Simulation summary

With SevenNet-0+D3(BJ) (machine-learned potential), we obtain for GeSiN<sub>2</sub>O (space group #8) a configurational energy (P21 ordering taken as zero) of 1.188 meV atom⁻¹.

Calculations on SiGeO<sub>4</sub> (space group #1) with SCAN (remark: doubtful: it includes the strain energy of another functional's geometry) yield a configurational energy (P21 ordering taken as zero) of -20.51 meV atom⁻¹.

With Stillinger-Weber (force field), we obtain for Cd<sub>3</sub>ZnSe<sub>4</sub> (space group #6) a configurational energy (P21 ordering taken as zero) of 2.937 meV atom⁻¹.